DFT results

crystal  system  method  remark  adsorption energy for molecular (undissociated) adsorption, negative if favorable [eV]
bare W(110)  tetrakis(dimethylamido)zirconium adsorbed, 1.13 nm² cell  optB88-vdW//r2SCAN+rVV10  not checked against measurements  -3.51